DFT results

Within r²SCAN, a (11-20)-oriented surface of GaNi₂La (space group R-3m) (film thickness 12.4 Å) is found to have a density of states within about 0.2 eV of the Fermi level of 0.655 states/eV per atom.
Ni₂PtW (space group I-4m2) was studied in HSE06, where its density of states within about 0.2 eV of the Fermi level equals 0.451 states/eV per atom and its mean Fermi velocity equals 4.125 10⁵ m/s.
A (100) film of Pd8SbTe2 (about 7 Å thick (on the ordered crystal's own axes), with S for the outermost Te) was studied in HSE06, where its density of states within about 0.2 eV of the Fermi level equals 0.247 states/eV per atom.
Within LDA, a (100)-oriented surface of Mo₃W₄Ta₄ (space group C2/m) (film thickness 14.3 Å) is found to have a density of states within about 0.2 eV of the Fermi level of 0.698 states/eV per atom.
Within LDA, a (100) film of LaPdAuGe2 (about 9 Å thick (on the ordered crystal's own axes), with Cd for the outermost Au) (remark: doubtful) is found to have a density of states within about 0.2 eV of the Fermi level of 0.516 states/eV per atom.
A (11-20)-oriented surface of NiFe₂Mn (space group P3m1) (film thickness 4.9 Å) was studied in PBEsol (remark: doubtful), where its density of states within about 0.2 eV of the Fermi level equals 1.142 states/eV per atom, its spin polarisation near the Fermi level equals -31.91 % and its largest spin moment on one atom equals 3.559 μB.
ScPt2Si2 (space group P4/nmm) was studied in HSE06, where its density of states within about 0.2 eV of the Fermi level equals 0.384 states/eV per atom.
Within PBEsol, a (11-20)-oriented surface of Sn₂Zn₂CaBa (space group P-3m1) (film thickness 4.7 Å) is found to have a density of states within about 0.2 eV of the Fermi level of 0.351 states/eV per atom.
A (001)-oriented surface of Pd₂CaSb (space group Pnma) (film thickness 9.1 Å) was studied in LDA, where its density of states within about 0.2 eV of the Fermi level equals 0.446 states/eV per atom.
Within r²SCAN, a (101) surface slab of Sc₂Y₂La (thickness t ≈ 12 Å (ordered-cell indices), Lu substitution at the outermost Sc sites) is found to have a density of states within about 0.2 eV of the Fermi level of 1.447 states/eV per atom.
A (110)-oriented surface of Pd₃Pt₅ (space group P4/mmm) (film thickness 3.9 Å) was studied in PBEsol (remark: doubtful), where its density of states within about 0.2 eV of the Fermi level equals 1.821 states/eV per atom.
BiY₂Te (space group R-3m) was studied in SG4, where its density of states within about 0.2 eV of the Fermi level equals 0.432 states/eV per atom and its mean Fermi velocity equals 6.276 10⁵ m/s.
Within LDA+SOC, CoMg₄ (space group C2/c) is found to have a density of states within about 0.2 eV of the Fermi level of 0.592 states/eV per atom, a largest spin moment on one atom of 0.845 μB and a largest orbital moment on one atom, in size of 0.073 μB.
Within r2SCAN+D3(BJ)+SOC, the (110) surface of Ti3Zn2Ga (space group P4/mmm) (5.9 Å film) is found to have a density of states within about 0.2 eV of the Fermi level of 1.069 states/eV per atom.
The (100) surface of TiTa2Nb2 (space group C2/m) (13.4 Å film) was studied in r2SCAN+SOC, where its density of states within about 0.2 eV of the Fermi level equals 1.265 states/eV per atom.
Within PBEsol, a (001) surface slab of CuBaSe₂ (≈9-Å-thick layer, indices in the ordered crystal's lattice basis) is found to have a density of states within about 0.2 eV of the Fermi level of 0.408 states/eV per atom.
A (11-20)-oriented surface of Ti₂MgC (space group R-3m) (film thickness 6.1 Å) was studied in r2SCAN+D3(BJ), where its density of states within about 0.2 eV of the Fermi level equals 0.952 states/eV per atom.
A (001)-oriented surface of Sn₂GaNb₅ (space group C2/c) (film thickness 11.5 Å) was studied in rev-vdW-DF2, where its density of states within about 0.2 eV of the Fermi level equals 0.749 states/eV per atom.
Within r2SCAN+D3(BJ)-ATM, a (0001)-oriented surface of Zn₃YMg₃ (space group P6₃/m) (film thickness 9.1 Å) (remark: doubtful) is found to have a density of states within about 0.2 eV of the Fermi level of 0.645 states/eV per atom.
Within r²SCAN, a (10-10) surface slab of MnSc₆As₂ (thickness t ≈ 12 Å (ordered-cell indices), La substitution at the outermost Sc sites) is found to have a density of states within about 0.2 eV of the Fermi level of 0.533 states/eV per atom, a spin polarisation near the Fermi level of 20.19 % and a largest spin moment on one atom of 2.706 μB.
Within HSE06, the (11-20) surface of PtSbSe (space group P3m1) (15.5 Å film) is found to have a density of states within about 0.2 eV of the Fermi level of 0.243 states/eV per atom.
Within r²SCAN, a (100) surface slab of V₃C (~8 Å thick, outermost V replaced by W) is found to have a density of states within about 0.2 eV of the Fermi level of 0.571 states/eV per atom.
Within r²SCAN, the (010) surface of Ti2WMoC4 (space group C2/m) (4.6 Å film) is found to have a density of states within about 0.2 eV of the Fermi level of 0.406 states/eV per atom.
A (010)-oriented surface of Sn₃Co₂Y₃ (space group C2/m) (film thickness 4.3 Å) was studied in HSE06, where its density of states within about 0.2 eV of the Fermi level equals 0.612 states/eV per atom.
Within r²SCAN, a (001)-oriented surface of NiPt₈ (space group I4/mmm) (film thickness 7.7 Å) is found to have a density of states within about 0.2 eV of the Fermi level of 1.215 states/eV per atom, a spin polarisation near the Fermi level of -18.98 % and a largest spin moment on one atom of 1.191 μB.
Within HISS, the (100) surface of LaCuIn2 (space group Cmcm) (9.0 Å film) is found to have a density of states within about 0.2 eV of the Fermi level of 0.387 states/eV per atom.
A (100)-oriented surface of MoNb₄ (space group I4/m) (film thickness 10.9 Å) was studied in TASK, where its density of states within about 0.2 eV of the Fermi level equals 0.962 states/eV per atom.
Within r²SCAN, the (010) surface of V9Cu (space group Cmmm) (7.9 Å film) is found to have a density of states within about 0.2 eV of the Fermi level of 1.213 states/eV per atom.
A (110)-oriented surface of Al₅Ni₂CoRu₂ (space group P4mm) (film thickness 6.2 Å) was studied in HSE06, where its density of states within about 0.2 eV of the Fermi level equals 0.316 states/eV per atom.
WMo9 (space group P4/mmm) was studied in optPBE-vdW (remark: doubtful), where its density of states within about 0.2 eV of the Fermi level equals 0.623 states/eV per atom.
Within vdW-DF-cx, Pd₂La₂SiAs (space group P-6m2) is found to have a density of states within about 0.2 eV of the Fermi level of 0.524 states/eV per atom.
Within TM, a (100) surface slab of Rh₈Cr (approximately 8 Å thick, {110} in cubic notation) is found to have a density of states within about 0.2 eV of the Fermi level of 1.210 states/eV per atom.